r²SCAN+rVV10 predicts that Ni substituting for Si at the coincidence interface of C54 TiSi2(001) with two sheets of graphene (most stable site, one solute atom per 0.59 nm², matched at 1:4 surface cells, rotated by 0.1°, graphene strained by -2.8% and -3.4%, with a the shortest axis and c the longest) (remark: an idealized interface, with no sites tried inside the graphene) has a shortest Ni-Si distance from the solute of 2.25 Å, a shortest Ni-Ti distance from the solute of 2.78 Å, a Bader charge of the Ni solute of -0.63 e and a Voronoi volume of the Ni solute of 15.0 Å³.